DFT results

1. TiN(111) bearing a full monolayer of O on the next N sites, one third of them capped with H, vs. amorphous SiO₂ at 4.1 OH/nm², initial uptake of HfCl4 after the inhibitor acetic acid (100 Pa; a layer with a one-molecule gap in each cell wherever it stays), precursor at 10 Pa: transition-state theory on r2SCAN+rVV10 (no better than guessing on published processes) (remark: this method missed its lab check on sticking probabilities; first steps on ideal surfaces, not a film's selectivity; one patch of a glass that a learned potential made; the slab has a lower form; this approach missed its lab check on selectivity; uptake on SiO2 may be too low; uptake on oxidised TiN is rough) log10 of the uptake rate on oxidised TiN over that on SiO₂ at 150 °C 0.0, log10 of the uptake rate on oxidised TiN over that on SiO₂ at 250 °C 0.2